Calculated properties

- α-Al2O3 (space group R-3c), N on O's site next to a vacancy of O, charge +1: r²SCAN (remark: such values missed their lab check, which had only other elements) initial-state Al 2p core-level shift (CLS) in binding energy vs. pristine bulk, mean over 2 atoms 1.6 Å from the defect centre -0.06 eV, Al 2p XPS binding energy shift from the pristine host (initial-state approximation, one atom 2.3 Å away from the defect center) -0.22 eV, Al 2p XPS binding energy shift from the pristine host (initial-state approximation, one atom 2.5 Å away from the defect center) 0.76 eV, Al 2p XPS binding energy shift from the pristine host (initial-state approximation, one atom 3.0 Å away from the defect center) 0.14 eV, Al 2p XPS binding energy shift from the pristine host (initial-state approximation, one atom 3.1 Å away from the defect center) 0.77 eV
- amorphous InGaZnO4 with a low mass density of 4.75 g cm⁻³, O atom (bonded to 2 In, 1 Ga and 1 Zn; 3.28 Å from the defect) at an O vacancy (charge +2; the missing O was bonded to 2 In and 1 Ga; nearest metals In at 1.9 Å, In at 2.5 Å, Ga at 2.7 Å, Ga at 3.4 Å and In at 3.8 Å): r²SCAN (remark: such values missed their lab check; a learned potential made the glass) C_Q (e²qQ/h) of ¹⁷O 1.60 MHz, EFG asymmetry parameter η 0.38
- gas-phase reaction Pt(acac)2 → Pt(acac) + acac, acac: acetylacetonate: optB88-vdW//PBE0-D3(BJ) (remark: not checked against measurements) ΔH_r(T = 298 K) 460.0 kJ mol⁻¹
- amorphous indium gallium zinc oxide with an atomic ratio of In:Ga:Zn = 1:3:2, O atom (bonded to 1 In and 2 Ga; 2.73 Å from the defect) at an O vacancy holding two H (charge +2; as one H on metal and a hydroxyl; the missing O was bonded to 2 In, 1 Ga and 1 Zn; nearest metals Ga at 1.7 Å, In at 2.2 Å, Zn at 2.6 Å, In at 2.7 Å and Ga at 3.7 Å): r²SCAN (remark: not checked against measurements; a learned potential made the glass; without the cell's charged background, about 0.2 eV higher per unit of positive charge; with the core hole its sign may differ) ΔE_B(O 1s, initial state) with respect to the pristine-film O average -0.02 eV, change in the atom's initial-state O 1s binding energy on introducing the defect 0.14 eV
- aqueous Si(OH)F2-OSiH3 + HF2⁻ reaction (Si–O cleavage, SiO2 cluster model), 6 additional explicit water molecules, 1 M etchant, associative mechanism: PBE0-D3(BJ)/SMD//B3LYP-D4 (remark: this method missed its lab check) G(reactant complex) − G(separated reactants) at 25 °C 12.1 kJ mol⁻¹, G(TS1) − G(separated reactants) for Si–F formation at 25 °C 30.1 kJ mol⁻¹, Gibbs free energy at 25 °C of adduct intermediate Int1 referenced to the infinitely separated reactants 3.1 kJ mol⁻¹, free energy of the second transition state (Si–F bond formation and hydrogen transfer) with respect to the isolated reactants at 25 °C 37.0 kJ mol⁻¹, Gibbs energy ΔG of the 2nd intermediate (addition complex) relative to the infinitely separated reactants at 25 °C 6.1 kJ mol⁻¹, Gibbs free energy of the third intermediate (adduct) relative to the separated reactants at 25 °C 7.6 kJ mol⁻¹
- an adatom of Ti on free-standing monolayer GaS: rev-vdW-DF2 (remark: the same atoms are lower as another defect; such values missed their lab check) (-1/0) acceptor level above the valence band 2.54 eV, (-1/0) acceptor level below the conduction band -0.11 eV, Fermi-level position of the 0/-1 charge-state transition, with the vacuum level as zero -3.91 eV
- (001)-oriented polar orthorhombic Hf0.5Zr0.5O2 (space group Pca2_1) between short-circuited titanium-terminated TiN(111) electrodes, 8 cation planes thick, ordered alloy, rock-salt TiN strained to fit the film, abrupt single-domain model, polarization counted from cubic fluorite, with 1/2 F added for each outermost cation at its top interface: spin-polarized r2SCAN+rVV10 on geometries relaxed without spin (remark: not checked against measurements) energy of the up-polarized state relative to the down-polarized state -0.14 J m-2
- CoCp(CO)2/Al(CH3)2Cl/H2 thermal ALD process for CoAl on Al/Co-terminated CoAl(110), doses: 10 Pa for 2 s then 100 Pa for 10 s then 100 Pa for 10 s, with 5 s purges: a mean-field microkinetic model on rev-vdW-DF2 (worse than guessing on published processes) (remark: this model missed its lab check; the model has no sink for the precursor's carbon, so any that stays limits growth; no growth of CoAl, with solid Al2O3 favoured; that may be false, as this functional puts deposition too far uphill; not yet steady) net GPC (Al, 100 °C) 0.017 atoms/nm², net GPC (Co, 100 °C) 0.017 atoms/nm²
- gas-phase reaction BH2(OH) → BH2 + OH: CCSD(T)//PBE0-D3(BJ) (remark: not checked against measurements) bond dissociation enthalpy at 298 K 630.1 kJ mol⁻¹
- α-cristobalite SiO2(101) with 4.9 Q³ silanols/nm², Zr atom (in C6H17N2OZr; bonded to 2 N and O, and to 2 O of the surface) of the adsorbed product of the step O-Zr(NEtMe)3* + H2O → O-Zr(NEtMe)2(OH)* + HNEtMe (earlier: Zr(NEtMe)4 binds at O-H and loses NEtMe as HNEtMe), adsorbed at a surface density of 0.61 × 10¹⁴ per cm²: r2SCAN ΔSCF on r2SCAN+rVV10 geometries (remark: its lab check passed, but had no case like this; its calibration, in a metal, may not carry over; the product may have lower forms; less sure for a transition metal in a compound) Zr 3d5/2 XPS peak position on a binding-energy scale zeroed at the adsorbate-free surface's vacuum level and calibrated with one measured line 186.31 eV
- gaseous Co(acac)2, acac: acetylacetonate: ωB97M(2)//PBE0-D3(BJ) energy of the doublet relative to the quartet 10.4 kJ/mol
- In_Hf point defect close to the interface of amorphous HfO2 on amorphous InGaZn4O7, 5.8 Å into the amorphous HfO2 from interface 1, at a site bonded to 7 O, Fermi level at the VBM of amorphous InGaZn4O7, against tetragonal In and hcp Hf: HISS (remark: one site in one model; a hybrid's energy for a metal is a doubtful reference; not checked against measurements) formation energy (q = -1) 9.50 eV
- HfZrO4 (space group Cmmm), Na on Hf's site: DD-RSH-CAM (0/+1) donor level above the valence band 1.20 eV, (0/+1) donor level below the conduction band 5.25 eV, (-2/0) transition level above the valence band 1.84 eV, (-2/0) transition level below the conduction band 4.62 eV, (-3/-2) triple acceptor level above the valence band 1.94 eV, (-3/-2) triple acceptor level below the conduction band 4.51 eV
- MoCl3 adsorbed on the Mo (111) facet: r2SCAN+rVV10//rev-vdW-DF2 (remark: the same calculation in rev-vdW-DF2 missed its lab check; some starts fell apart, so it may be short-lived) adsorption energy, with more negative values meaning stronger binding -7.29 eV, formation energy, ΔE_form, using solid Mo, HCl gas and H2 gas as references -6.60 eV
- free-standing (100) slab of polar orthorhombic (Pca21) HfO2 with 6 cation layers, polar axis along c, 1 O per surface replaced by 2 F each, per 25 Å² cell: r2SCAN+rVV10 (remark: not checked against measurements; the k-mesh can miss a band edge) depth of the bulk conduction band minimum below the mean vacuum level of the two faces 3.31 eV
- gaseous Ru(CO)3(CNMe), name: tricarbonyl(methyl isocyanide)ruthenium: B2GP-PLYP-D3(BJ)//ωB97X-D3(BJ) (remark: not checked against measurements; an electronic state is unsure) vertical ionisation energy (VIE) 7.92 eV